compound; symmetry; functional; result
Ti₂AuAl₂; P4/mbm, No. 127; r2SCAN meta-GGA; "Bader volume averaged over Ti sites 12.4 Å3; Bader volume averaged over Au sites 31.5 Å3; Bader volume averaged over Al sites 12.4 Å3"
Ti₂Rh₅Pt; Pbam, No. 55; r2SCAN meta-GGA; "Drude plasma energy ħΩ_p 5.37 eV; root-mean-square Fermi velocity 5.08 ×10⁵ m/s; ρλ 9.23 ×10⁻¹⁶ Ω m²; plasma frequency along the direction where it is lowest 5.10 eV; ωp,max 5.55 eV; ρλ product along the best axis 8.78 ×10⁻¹⁶ Ω m²"
Sc₅Ni₄Zn; P4/mmm, No. 123; r2SCAN meta-GGA; "PDOS(EF) of scandium 3d orbitals per eV per atom of Sc 0.63; PDOS(EF) of nickel 3d orbitals per eV per atom of Ni 0.54; PDOS(EF) of zinc 3d orbitals per eV per atom of Zn 0.014"
K₂CrBr₄; P4/mmm, No. 123; r²SCAN+U+rVV10 shifted to the HSE06 gap; "refractive index at 589 nm (E ⊥ c) 1.75; index of refraction along c at a wavelength of 589 nm 1.65"
Rb2AgYCl6; P21/c; r²SCAN+rVV10; "hole effective mass mh* normal to the (001) plane 1.3 m_0; hole mass along the b-axis 2.4 m_0; mh* (∥ a) 2.5 m_0"
Hf₃Ni₄Ge₄; Immm, No. 71; r2SCAN meta-GGA; "unscreened Drude plasma frequency ħω_p 2.23 eV; minimum principal-axis bare plasma energy ħω_p,min 1.39 eV; ħω of the lowest plasmon 18.89 eV; solar absorptance of an opaque sample 48 %; light transmittance τv of a 10 nm layer 23 %; width of the hyperbolic frequency range 0.00 eV"
HfTiMoPt; F-43m, No. 216; r2SCAN meta-GGA; "elastic shear modulus 89.2 GPa; E 232 GPa; Poisson's ratio ν 0.30; density 12.9 g/cm³; hydrostatic bulk modulus 196 GPa; elastic anisotropy (universal index) 0.20"
Co₆AgP₄; P-6m2, No. 187; r2SCAN meta-GGA; volume 11.2 Å^3/atom